## InGaZnO<sub>4</sub> (amorphous, 6.9 surface OH per nm²), surface Ga atom (bonded to 3 O, and to N of the adsorbate; 1.0 Å below the adsorbate-free surface's top heavy atom) beside the adsorbed product of the step O-H* + Ti(NMe2)4 → O-Ti(NMe2)3* + HNMe2, at a coverage of 0.86/nm²
HSE06 ΔSCF on r2SCAN+rVV10 geometries results
remark: its lab check passed, but had no case like this; one small patch, and a learned potential made the glass; the surface is metastable, as it has a lower form; the product may have lower forms
Ga 2p3/2 CLS relative to the substrate component: 0.20 eV